- reaction Ru(dmbd)(CO)3* → Ru(CO)3* + dmbd* on Al-terminated RuAl(100) precovered with 14.9 Al per nm², 1.61 nm² cell, dmbd: 2,3-dimethylbutadiene: r²SCAN+rVV10//rev-vdW-DF2 (remark: the same calculation in rev-vdW-DF2 missed its lab check on clean surfaces' barriers; the barrier may be far too high, as the path may not begin at the reactant's lowest pose; the layer is metastable; only an estimate, as no saddle converged; further bonds break past the saddle) apparent activation barrier, referenced to the gas-phase reactant -0.88 eV
- Ge$_{4}$Se$_{3}$S (P$\bar{1}$), substitutional titanium impurity at the germanium site (Ti$_\text{Ge}$), an ordered alloy, on the 2i site with 1 S + 2 Se neighbours at a mean 2.53 Å, with chemical potentials relative to the elements of 0 eV for Ti and 0 eV for Ge: r²SCAN+rVV10 with HSE06 band edges (remark: not checked against measurements) formation energy at the VBM for charge state +2 -1.89 eV, formation energy at the VBM for charge state +1 -1.91 eV, formation energy at the VBM for charge state 0 -1.25 eV, formation energy at the VBM for charge state -1 -0.05 eV, defect formation energy with E$_{F}$ halfway between the VBM and CBM -1.25 eV
- gas-phase protolysis MoH2(EtCp)2 + HCl → MoH2(EtCp)Cl + EtCpH, EtCpH: 1-ethylcyclopentadiene: transition-state theory with Eckart tunneling on PW6B95-D3(BJ)//ωB97X-D3(BJ) (remark: the same calculation in ωB97M-V missed its lab check on rates) log₁₀[k$_{∞}$(100 °C)/(cm³ molec⁻¹ s⁻¹)] -28.3, log₁₀[k$_{∞}$(200 °C)/(cm³ molec⁻¹ s⁻¹)] -25.2, log₁₀[k$_{∞}$(300 °C)/(cm³ molec⁻¹ s⁻¹)] -23.2, log₁₀[k$_{∞}$(400 °C)/(cm³ molec⁻¹ s⁻¹)] -21.8
- Lu2Ni2In (Cmmm), with the a axis shorter than b: r²SCAN with spin–orbit coupling + Boltzmann transport (remark: the same calculation in r2SCAN missed its lab check) a-axis phonon-limited resistivity at 295 K 10.8 micro-ohm cm, electron-phonon resistivity at 295 K along [010] 35.4 micro-ohm cm, electrical resistivity due to phonon scattering at 295 K, current along c 12.9 micro-ohm cm, direction-averaged phonon-limited resistivity at 295 K 15.1 micro-ohm cm
- HfZrO$_{4}$ (Pc), substitutional carbon impurity at the oxygen site (C$_\text{O}$), O site, CN = 2 Hf + 2 Zr, ⟨d⟩ = 2.19 Å, M = 1 μB (q = +3) and 0 μB (q = +2): DD-r²SCAN (remark: it has rearranged away from the named sites; such values missed their lab check) vertical transition energy for radiative electron capture, initial charge state +3 1.83 eV, Franck-Condon photoionization energy for electron release from charge +2 4.15 eV
- amorphous Ga-Zn-O with Ga:Zn = 5:1, O atom (bonded to 2 Ga and 2 Zn; 3.95 Å from the defect) at an O vacancy with one H 2.9 Å away (charge -1; as H on metal; the missing O was bonded to 3 Ga; the metals nearest to the vacant site are Ga at 1.5 Å, Ga at 1.6 Å, Ga at 2.1 Å, Ga at 3.1 Å and Ga at 3.5 Å): r2SCAN meta-GGA (remark: such values missed their lab check; a learned potential made the glass; metals trap two of the electrons) ¹⁷O quadrupole coupling constant (C_Q) -3.48 MHz, asymmetry parameter η of the electric field gradient tensor 0.87
- cubic Y$_{2}$O$_{3}$, germanium-vacancy pair (Ge$_\text{Y}$–V$_\text{O}$), charge -1, on the Y site with 6 O at 2.25 to 2.33 Å, atom: Ge with 2 O at 1.91 to 1.92 Å and 2 Y at 3.00 to 3.01 Å, part of the defect: HSE06 ΔSCF on r²SCAN geometries (remark: such values missed their lab check) ΔE$_{B}$(Ge 2p) relative to Ge_Y (q = +1) -2.94 eV
- clean (100) facet of TiN, ordered monolayer of the carboxylic acid C12H24O3 (R-COOH → RCOO* + ½ H2, R = 11-hydroxyundecyl), Γ = 4.48 molecules nm⁻², 2/cell: r²SCAN+rVV10 on rev-vdW-DF2 geometries (remark: this kind of calculation missed its lab check; such changes were mostly too negative) overlayer-induced change in work function ΔW 0.20 eV